First-principles data

Within r2SCAN+rVV10, La4Bi2Te in I4/mmm, tetragonal (remark: the magnetic order is undecided) is found to have a maximum local moment m_max of 0.15 μ_B, a magnetisation μ0M of 0.01 T, an absolute spin polarisation at the Fermi level of 8 % and an energy change from FM to the most stable non-FM ordering of 1 meV per magnetic atom. SrV4S8 in R3m was studied in DFT (r2SCAN), where its maximum local moment m_max equals 1.60 μ_B, its magnetisation μ0M equals 0.27 T and its energy change from FM to the most stable non-FM ordering equals 25 meV per magnetic atom.